First-principles data

Ni9 Sc1 Zr2 (space group R-3m) by r2SCAN -> energy of formation -0.38 eV per atom
ScMgPd (space group I4mm) by r2SCAN -> energy of formation -0.57 eV per atom
Tl4OF2 (space group I-42m) by r2SCAN+rVV10 -> energy of formation -1.26 eV per atom
B4 Rh4 Y1 (space group P42/n) by r2SCAN -> energy of formation -0.65 eV per atom
H2 Mg4 Ni1 O6 (space group P-3m1) by r2SCAN+U+rVV10 -> energy of formation -2.32 eV per atom
Ge4 Ir1 Pt2 (space group C2/m) by r2SCAN -> energy of formation -0.37 eV per atom
YMnO3 (space group P21/c) by r2SCAN+U -> energy of formation -2.96 eV per atom
La3 Ni2 Y1 (space group C2/m) by r2SCAN -> energy of formation -0.21 eV per atom
SrNi5Si3 (space group Cmcm) by r2SCAN -> energy of formation -0.59 eV per atom
Hg2 In1 Rb1 Te4 (space group I222) by r2SCAN+rVV10 -> energy of formation -0.50 eV per atom
Cs2Sr2BiSb (space group P4mm) by r2SCAN+rVV10 -> energy of formation -0.95 eV per atom
Ba2 O6 Rb3 Rh1 (space group C2/m) by r2SCAN -> energy of formation -1.71 eV per atom
N2 P1 Si1 Ti4 (space group P-6m2) by r2SCAN -> energy of formation -1.42 eV per atom
Cl4 Ir1 N2 (space group P-1) by r2SCAN+rVV10 -> energy of formation -0.46 eV per atom
C5 La4 (space group Pbam) by r2SCAN -> energy of formation -0.30 eV per atom
Li2Sr2PuN4 (space group C2/m) by r2SCAN -> energy of formation -0.87 eV per atom